Simulation summary

Crystal; Case; Functional; Remark; Isotropic ⁹¹Zr hyperfine coupling a [MHz]
baddeleyite (ZrO2); Ta_Zr–Sc_Zr, charge +1, spin 1/2, about C1 symmetry, nucleus: Zr with 7 O at 2.06 to 2.23 Å, 2.2 Å from the atom with the most spin; r²SCAN on HSE06 geometries; "the isotropic part is numerically unsure by about 3 MHz; the isotropic part lacks core polarization; in a test radical the isotropic part was over 25% off the all-electron value"; 9.09